1. Zr6MnFe2Rh3 in Cmmm: MACE-MPA-0 (machine-learned potential) mean atomic volume 16.9 Å3/atom
2. rhombohedral ordered CdS0.2Se0.2Te0.6 in R3m, #160: r2SCAN mean atomic volume 31.8 Å3/atom